Simulation summary

gas-phase dissociation MgCp(OtBu)⁻ → MgCp + OtBu⁻ by ωB97M-V//ωB97X-D3(BJ) (remark: not checked against measurements; the ion is at best metastable) => energy of dissociation at 0 K 2.40 eV
the gas-phase dissociation Ge(NH2)(dmamp)⁻ (rearranged) → Ge(dmamp) + NH2⁻, dmamp: 1-dimethylamino-2-methyl-2-propoxo by ωB97M-V//ωB97X-D3(BJ) (remark: not checked against measurements; the ion is at best metastable; a dipole-bound anion wouldn't show in this basis) => energy of dissociation at 0 K 2.50 eV